Simulation summary

isolated slab of 5 cation layers cleaved from bulk Fm-3m fluorite CeO2 parallel to (111), with 3 NH3 taken up on each face per 51 Å² cell
functional: r²SCAN+rVV10
remark: not checked against measurements
mean Bader charge of NH3 bound to no cations (at the surface): -0.01 e
mean bond length of NH3 bound to 1 cation (at the surface): 2.70 Å
mean Bader charge of NH3 bound to 1 cation (at the surface): 0.04 e
mean bond length of O bound to 3 cations (at the surface): 2.35 Å
mean Bader charge of O bound to 3 cations (at the surface): -1.20 e
mean bond length of O bound to 4 cations (at the surface): 2.35 Å